| Formula | System | Theory | Remark | Change in transition-state energy from the clean surface, with both energies relative to the gas [eV] |
|---|---|---|---|---|
| HCOOH* → CHOH* + O* on EtCp-precovered Ru(0001) (1.9 EtCp/nm²) | supercell area of 1.59 nm² | rev-vdW-DF2 | this method missed its lab check on clean surfaces' barriers; the clean surface's cell may differ in width | 0.21 |
| MoCl<sub>4</sub>* + Zn* → MoCl<sub>3</sub>* + ZnCl* on Mo(110) (14.3 Zn/nm² precoverage) | supercell area of 1.12 nm² | r²SCAN+rVV10//rev-vdW-DF2 | the same calculation in rev-vdW-DF2 missed its lab check on clean surfaces' barriers; the clean surface's value is doubtful | 3.81 |